At the PBE level, CuB5S4 (space group I-4, No. 82) shows a volume of 12 Å³ per atom.

According to r2SCAN, the tungsten rhenium beryllium silicide W3Re3Be2Si (space group P-62m, No. 189) has a volume of 13 Å³ per atom.

According to r²SCAN+U, BaMn2(PO4)2 (space group R-3, No. 148) has a volume of 13 Å³ per atom.

At the PBEsol level, intermetallic Li5Mg24 (space group I-43m, No. 217) shows a volume of 23 Å³ per atom.